Calculated properties

SrYAuS3 (Cmcm) was studied in DFT-PBEsol, where its longitudinal sound speed in the polycrystalline material equals 3.806 km/s, its polycrystalline transverse sound velocity equals 1.776 km/s and its θD from elastic constants equals 212.7 K. lutetium chloride (LuCl3) (Pmmn) was studied in DSH, where its calculated band gap equals 6.97 eV. Sc2RuFeO6 (P4/mmm) was studied in DFT-PBEsol (remark: doubtful), where its volume equals 10.5 Å^3/atom. Within PET-OMat-S (machine-learned potential), Pd7PbP2 (I4/mmm) (under biaxial strain of -1.2% in the (001) plane) is found to have a volume of 16.1 Å^3/atom.